First-principles data

formula & symmetry & case & functional & remark & result \\
\hline
thortveitite-type Cd2As2O7 & C2/m & (110) surface, 10.9 Å film & PBEsol & - & ionization energy 7.30 eV \\
ClCs2PTi & P-6m2, #187 & (11-20) surface, thickness t = 4.3 Å & PBEsol & - & magnetic moment 0.40 μB per atom \\
PbAs$_{2}$Se$_{2}$Te$_{2}$ & R$\bar{3}$m, rhombohedral & v$_\text{As}$ (q = 0) defect, 28-atom cell & rVV10 & - & mean outward shift of the defect site's first shell of neighbours 0.008 Å; largest shift of a host atom 0.308 Å \\
ordered InTe$_{0.5}$S$_{0.5}$ & P3m1, trigonal & - & PBE+D3(BJ) & - & calculated band gap 0.22 eV \\
ordered Cs$_{0.75}$Rb$_{0.25}$Au & Im$\bar{3}$m, cubic & - & PET-MAD-S 1.6 (machine-learned potential) & - & shear modulus (Hill average) 7.85 GPa; Young's modulus (Hill average) 19.47 GPa; highest zone-centre vibration of the computed cell 71.10 cm⁻¹; energy of mixing from CsAu and RbAu in the Pm-3m structure 4.567 meV/atom; Poisson's ratio (Hill average) 0.240; longitudinal speed of sound in a polycrystal 1.805 km/s \\
FePt (iron platinum) & R$\bar{3}$m, rhombohedral & (11$\bar{2}$0) slab, 4.0 Å film & PBEsol & - & density of states within about 0.2 eV of the Fermi level 1.254 states/eV per atom; spin polarisation near the Fermi level -64.59 %; largest spin moment on one atom 3.007 μB \\
PtFeCo3Ni3 & C2/m & - & EAM (force field) & - & volume 11.2 Å³ per atom \\
ordered Sr$_{0.625}$Ca$_{0.375}$ & I4/mmm, tetragonal & - & SevenNet-l3i5 (machine-learned potential) & - & bulk modulus 14 GPa \\
Ga$_{2}$Se$_{3}$ (gallium(III) selenide) & - & slab model of the (010) surface, about 12 Å thick, with S for the outermost Se & PBEsol & - & ionization energy 5.53 eV \\
KFeSe2 & C2/c & neutral Se vacancy, 32-atom cell, from the pure elements & MACE-MPA-0 (machine-learned potential) & doubtful: it relaxed to a cell whose proportions differ from the given one's by over 8% & formation energy 1.61 eV \\
TiNbGe$_{2}$ (titanium niobium germanide) & Cmmm, orthorhombic & (010) slab, 4.7 Å film & PBEsol & - & surface energy 1.14 J/m² \\
SnSi$_{2}$ (tin silicide) & I4/mmm, tetragonal & (110) slab, 11.8 Å film & PBEsol & - & surface energy 0.67 J/m² \\
WMoN2 & Cm & neutral Mo vacancy (site 2 of 2), 24-atom cell, from the pure elements & PET-OMat-S (machine-learned potential) & - & formation energy -1.02 eV \\
PdNiSi$_{2}$ (palladium nickel silicide) & Pmn2$_{1}$, orthorhombic & - & SevenNet-0 (machine-learned potential) & doubtful: it relaxed to a cell whose proportions differ from the given one's by over 8% & shear modulus (Hill average) 39.44 GPa; Young's modulus (Hill average) 108.8 GPa \\
PtCo$_{2}$NiAl$_{4}$ intermetallic & P4/mmm, tetragonal & - & LDA & - & density of states within about 0.4 eV of the Fermi level 0.486 states/eV per atom \\
ZrPt$_{3}$Si$_{4}$ (zirconium platinum silicide) & Pm, monoclinic & - & PBEsol & - & density of states within about 0.4 eV of the Fermi level 0.462 states/eV per atom \\